Simulation summary

Crystal	Symmetry	Case	Functional	Remark	Result
Ca2Mg3Au2Ga	Cm	neutral Au vacancy (next to 3 Ca, 1 Ga and 5 Mg), 48-atom cell, from the pure elements	PET-OMAD-S (machine-learned potential)	-	ΔE_f 2.12 eV
CsTe2O6	Fd-3m	neutral O-site vacancy, 36-atom cell, from the pure elements	r²SCAN	doubtful	ΔE_f 1.10 eV
TaS2 (tantalum disulfide)	-	Bi-on-S substitution in a sheet, 1 in 24	HSE06	doubtful: the cells may differ in a second way, such as a distortion that only some of them made, so their differences needn't come from the stated change	vacuum work function 5.20 eV
Nb3Si2	P4/mbm	Au-on-Si substitution, 1 in 12	PBEsol	-	substitutional energy 1.28 eV